Calculated properties

cesium hexafluorohafnate (space group P-3m1) (ion: Bi3+) was studied in r2SCAN with spin-orbit coupling, ΔSCF scaled to measurement, where its position of the A absorption band of Bi³⁺ equals 4.81 eV and its Bi(III) photoluminescence (PL) energy equals 4.05 eV.